Compound; Space group; Theory; Formation energy from the elements [eV/atom]
Ba2LaBiO6; C2/m; r2SCAN; -2.6